DFT results

We ran a mean-field microkinetic model on r2SCAN+rVV10//rev-vdW-DF2 (worse than guessing on published processes) on Ru-on-Ru(0001) thermal ALD (precursor: Ru(ethylbenzene)(1,3-butadiene), reactant: H₂O) (doses: 10 Pa for 2 s then 100 Pa for 10 s, with 5 s purges, PhEt: ethylbenzene) (remark: this model missed its lab check; the precursor already loosens a ligand as it lands; the model has no sink for the precursor's carbon, so any that stays limits growth; near this end, the cycles swing, perhaps falsely, and their mean is taken) and found that its onset temperature of the ALD window in a scan from 50 to 400 °C is 350 °C.
When the AB-type thermal ALD process for Ir on Ir(111) (A = Ir(C2H4)2Cp, B = N₂H₄) (doses: 10 Pa for 2 s then 100 Pa for 10 s, with 5 s purges) is calculated with a mean-field microkinetic model on r2SCAN+rVV10//rev-vdW-DF2 (worse than guessing on published processes) (remark: this model missed its lab check; the model has no sink for the precursor's carbon, so any that stays limits growth; the window has gaps), the onset temperature of the ALD window in a scan from 50 to 400 °C is 300 °C.
We ran a mean-field microkinetic model on RPBE//rev-vdW-DF2 (worse than guessing on published processes) on rhodium thermal ALD on a Rh(111) substrate with [Rh(hfac)(CO)₂] as precursor and O₃ and H₂ as first and second co-reactants (doses: 10 Pa for 2 s then 100 Pa for 10 s then 100 Pa for 10 s, with 5 s purges, hfac: hexafluoroacetylacetonate) (remark: this model missed its lab check; the model has no sink for the precursor's carbon, so any that stays limits growth; the window has gaps) and found that its onset temperature of the ALD window in a scan from 50 to 400 °C is 100 °C.